With HSE06+D3, we obtain for C4H10N2O4 (P212121) (-1.5% biaxial strain in the (001) plane, other dimensions held) a mean distance to the nearest neighbour of 1.092 Å, a shortest distance from H to its first shell of neighbours of 0.976 Å and a longest distance from H to its first shell of neighbours of 1.093 Å. Calculations on tetragonal ScTaN₂O (P4mm, tetragonal) with DFT-r2SCAN (remark: doubtful) yield a hole mass (harmonic mean over directions) of 0.620 m_e. Calculations on trigonal YAlSi₂ (P3̄m1, trigonal) with DFT (LDA) yield a lowest optical phonon at the zone centre (negative if imaginary) of 99.51 cm⁻¹. With PET-OMAD-S (machine-learned potential), we obtain for cubic MgBr₂ (Fm3̄m, cubic) (remark: doubtful: the cell is unstable against strain in DFT) an elastic constant C11 of 117.7 GPa, an elastic constant C12 of 16.61 GPa and an elastic constant C44 of -17.99 GPa. With rev-vdW-DF2, we obtain for trigonal Hf₃SnSe₇Te (P3m1, trigonal) ((0001)-plane biaxial strain: +0.8%) (remark: doubtful: the average over energy may be far from the value at the Fermi level itself, and can even change the other way) a density of states within about 0.4 eV of the Fermi level of 0.213 states/eV per atom. Calculations on monoclinic Ti₆C₅N (C2/m, monoclinic) with SevenNet-0 (machine-learned potential) yield a formation energy of -1.10 eV/atom. Calculations on rhombohedral V₃Mn₄Si (R3̄m, rhombohedral) (under uniaxial strain of +2% in the [11̄00] direction) with DFT-PBEsol yield a volume of 11.3 Å³/atom. Calculations on ThCu2Sb2 (P-3m1) with DFT-r2SCAN yield a lattice constant a of 4.420 Å, a lattice constant c of 6.971 Å, a density of 8.485 g/cm³, a mean distance to the nearest neighbour of 2.697 Å, a shortest distance from Th to its first shell of neighbours of 3.208 Å and a longest distance from Th to its first shell of neighbours of 3.394 Å. Calculations on tetragonal EuAgAl₃ (I4mm, tetragonal) with HSEsol yield a volume of 20.8 Å³/atom. Calculations on tetragonal Rb₂Sc₂Sb₂S (I4/mmm, tetragonal) with DFT-HSE06 yield a density of states within about 0.2 eV of the Fermi level of 0.129 states/eV per atom. Calculations on monoclinic CuBi₂S₄ (C2/m, monoclinic) with DFT-r2SCAN yield a volume of 22.7 Å³/atom. Calculations on triclinic MgBi₄O₈ (P1̄, triclinic) with DFT-HSE06 yield a calculated smallest direct gap of 2.080 eV and a median energy of the optical transitions of 6.854 eV. With rVV10, we obtain for monoclinic C₁₃H₁₀N₄Te₅ (C2, monoclinic) ((010)-plane biaxial strain: -0.75%) a hole mass (harmonic mean over directions) of 1.170 m_e, an energy relative to the unstrained cell of 0.186 meV/atom and a mean in-plane stress, positive in tension of -0.285 GPa. With HLE16, we obtain for rhombohedral K₂CdSnI₆ (R3, rhombohedral) a hole mass (harmonic mean over directions) of 1.259 m_e. Calculations on Cd3SnS3Se (P4/mmm) with DFT-r2SCAN yield a density of states within about 0.2 eV of the Fermi level of 0.140 states/eV per atom. Calculations on trigonal YLuTi₂O₆ (P3̄m1, trigonal) with PBEsol+DMFT yield a calculated band gap of 0.00 eV.